[HSE06] CuGaGe2P4 in I-4: calculated band gap = 1.39 eV
[r2SCAN] orthorhombic Al10 Ca4 Ir1 La6 Pd39 in #47: mass per unit volume = 9.27 g/cm^3, decomposition energy (negative if stable) = 46 meV/atom, cohesive energy per atom = 4.72 eV atom⁻¹, electronic DOS g(EF) = 0.34 per eV per atom
[r2SCAN] monoclinic Ag3 Gd1 Ir3 Na1 O32 S8 in #5 (remark: the magnetic order is undecided): maximum local magnetic moment = 6.91 μ_B, Js = 0.13 T, min(E_non-FM) − EFM = 0.0 meV per magnetic atom
[HSE06] monoclinic Al1 Cu1 N4 Si1 Zr1 in #7: calculated minimum direct band gap = 3.65 eV
[r²SCAN+rVV10] hexagonal Hf1 K2 Mo3 S2 Se6 in #187: formation energy from the elements = -1.07 eV atom⁻¹
[the study of doping limits (r²SCAN, against HSE06's band edges)] tetragonal Cd1 P4 Zn1 in #76: p-type pinning level E_pin − E_VBM = -0.30 eV, n-type Fermi-level pinning position below the conduction band edge = 0.02 eV, larger of the n-type and p-type doping limits = 0.02 eV
[G₀W₀@r²SCAN] monoclinic Cs2 Ge1 Se2 Te1 in #12: calculated smallest vertical QP gap minus fundamental QP gap (G₀W₀ without e–h interaction) = 0.07 eV
[r²SCANh] Ag7AuP8N16 in P-4: volume per atom = 11.0 Å3/atom